DFT results

Crystal & Symmetry & System & Theory & Average outward breathing displacement of the defect's nearest neighbours [Å] & Maximum host-atom displacement [Å] \\
\hline
In2Ga4PSb5 & P3m1 & neutral Sb-on-Ga antisite (site 2 of 4), 48-atom cell & PBEsol & 0.298 & 1.453 \\
NbMoPt2Al4 & Pmm2 & neutral Nb-on-Mo antisite, 32-atom cell & r2SCAN & 0.065 & 0.939 \\